- Li₂MgCdSb₂ [P-4m2, No. 115]: PET-MAD-S 1.6+D3(BJ) (machine-learned potential) C44 33.72 GPa, νH 0.221, vL (polycrystal) 4.177 km/s, polycrystalline shear wave velocity 2.501 km/s, θD from elastic constants 285.9 K